r²SCAN run on defect complex of N_O and H near the interface of amorphous HfO₂ on amorphous In₃GaZn₂O₈, 6.4 angstroms inside the In₃GaZn₂O₈ (amorphous) from interface 1 (remark: one site in one model; a metastable level in HSE06; the glass itself may hold the carrier; the passivant doesn't stay bonded at the defect; includes a wider rearrangement of the stack; the same calculation in HSE06 missed its lab check) finished: +3/+2 CTL referenced to the VBM of amorphous In₃GaZn₂O₈ = 1.11 eV, +2/+1 CTL referenced to the VBM of amorphous In₃GaZn₂O₈ = 0.70 eV